First-principles data

| Formula | Symmetry | Case | Functional | Remark | Smallest-magnitude ¹¹B A-tensor principal component [MHz] | Intermediate-magnitude principal value of the ¹¹B hyperfine tensor [MHz] | ¹¹B principal hyperfine component Azz (largest in magnitude) [MHz] | Core-polarization contribution to the ¹¹B isotropic hyperfine coupling constant [MHz] |
|---|---|---|---|---|---|---|---|---|
| BN | F-43m | O on N's site next to a vacancy of B, charge 0, spin 1, about C3v symmetry, nucleus: B with 4 N at 1.52 to 1.58 Å, 1.52 Å from the atom with the most spin, mean of 6 alike | DFT-HSE06 | in a test radical the isotropic part was over 25% off the all-electron value | -4.39 | -8.30 | -9.05 | 0.65 |